Computed values

- trigonal SiGe3O8 (space group P3m1): PBE (remark: doubtful: the cell and its end members may not have kept one structure) energy of mixing ΔE_mix (reference states: SiO2 and GeO2, both in space group P63/mmc) 10.57 meV per atom